Calculated properties

When an O atom (bonded to 1 In, 2 Ga and 1 Zn; 3.13 Å from the defect) at an O vacancy (charge 0; the missing O was bonded to 3 In and 1 Ga; nearest metals In at 1.8 Å, In at 2.0 Å, In at 2.2 Å, Ga at 2.4 Å and Ga at 3.3 Å) in amorphous InGaZnO4 is calculated with r²SCAN (remark: not checked against measurements; a learned potential made the glass; with the core hole its sign may differ), the initial-state O 1s binding-energy shift (relative to its element's mean in the defect-free film) is 0.64 eV and the initial-state O 1s binding-energy shift (relative to the same atom without the defect) is 0.16 eV. When the gas-phase dissociation BH3(NCMe)⁺ → BH2(NCMe) + H⁺ (NCMe: acetonitrile) is calculated with ωB97M-V//ωB97X-D3(BJ) (remark: not checked against measurements), the dissociation energy at 0 K is 7.88 eV. We ran ωB97M-V//PBE0-D3(BJ) on the gas-phase reaction Ti(OEt)4 + HF → TiF(OEt)3 + EtOH (remark: not checked against measurements; the reactants first form a complex; the barrier from the reactants' complex may be much higher) and found that its activation enthalpy at 298 K (one step, from separated reactants) is -30.7 kJ/mol, its Gibbs energy of activation at 298 K and 1 bar (one step, from separated reactants) is 18 kJ/mol, its Gibbs energy of activation at 500 K and 1 bar (one step, from separated reactants) is 50 kJ/mol and its Gibbs energy of activation at 700 K and 1 bar (one step, from separated reactants) is 82 kJ/mol. When an inhibitor layer of HCOOH (bound by HCOOH → CHO2* + ½ H2) on clean (110) facet of W (slab cell with a surface area of 1.48 nm²) is calculated with r²SCAN+rVV10 (remark: this method missed its lab check on layers' densities and losses; the full layer is bonded otherwise than a lone molecule), the reaction energy per added molecule (from 6.7 to 7.4 per nm²) is -1.12 eV and the reaction energy per added molecule (from 7.4 to 8.1 per nm²) is -0.07 eV. When gaseous FeO(OH)2 (name: dihydroxooxoiron) is calculated with r²SCAN-D4//ωB97X-D3(BJ), the electronic energy of the triplet relative to the quintet is 0.23 eV. We ran r²SCAN-D4//ωB97X-D3(BJ) on the gas-phase ion-pair formation e⁻ + GaEt3 → GaEt2⁺ + C2H5⁻ + e⁻ (remark: not checked against measurements) and found that its thermochemical threshold energy at 0 K is 9.00 eV. When interstitial C at the coincidence interface of NiAl(110) with O-terminated α-quartz SiO₂(0001) (one solute per 1.74 nm² of interface, lattice-matched at 15:8 surface cells with a 30° twist, mismatch strain of 2.9% and 0.8% taken up by SiO₂) is calculated with r²SCAN (remark: not checked against measurements; an idealized interface, with no sites tried inside the SiO2; the partner has distorted), the segregation energy from an interstitial site in bulk NiAl (negative if bound) (most stable site) is -2.41 eV. We ran HSE on an O vacancy in an W(110)/amorphous Al₂O₃/W(110) stack with 6.2 more O per nm² (7.9 angstrom from the electrode's outer atomic plane at interface no. 2, inside non-crystalline Al₂O₃, bonding partners 3 Al, 8.8×10¹³ per square centimetre) (remark: one site in one model; unstable Bader basins) and found that its number of Bader electrons that the electrode gains from the defect is 1.12. When vacancy-compensated Fe-doped Pca2₁ ZrO₂, Fe on 18.8% of cation sites and vacancies on 4.69% of O sites (zero stress, one Zr₂₆Fe₆O₆₁ special quasirandom structure (SQS)) is calculated with r²SCAN+rVV10, the mean static permittivity (at fixed strain) is 31.8, the static permittivity along the long axis a (at fixed strain) is 23.7, the static permittivity along b (at fixed strain) is 29.4 and the static permittivity along the polar axis c (at fixed strain) is 42.2. When the gas-phase dissociation Al(CF3)Cl → Al(CF3) + Cl is calculated with CCSD(T)//ωB97X-D3(BJ) (remark: not checked against measurements), the bond dissociation energy at 0 K is 3.33 eV. When monoclinic P21/c ZrO₂ with 3.12% cation-site Pb doping and 1.56% of O sites vacant for charge compensation (zero stress, one Zr₃₁PbO₆₃ special quasirandom structure (SQS)) is calculated with HSE (remark: not checked against measurements), the shortest edge of the pseudocubic cell is 5.147 Å, the middle edge of the pseudocubic cell is 5.221 Å and the longest edge of the pseudocubic cell is 5.325 Å. When an F atom (in F5W; bonded to W, and to Hf of the surface; F-W 2.12 Å, F-surface Hf 2.10 Å) of reacted WF6 (split into F5OW (with O from the slab, on Hf) and F (on Hf)) on clean (001) face of HfO₂ in the monoclinic phase (θ = 0.95 nm⁻²) is calculated with PBEsol ΔSCF on r²SCAN+rVV10 geometries (remark: its lab check passed, but had no case like this; the surface is metastable, as it has a lower form; other products may be lower), the core-level F 1s binding energy (from the vacuum level of the adsorbate-free surface, calibrated to one measured line) is 691.54 eV.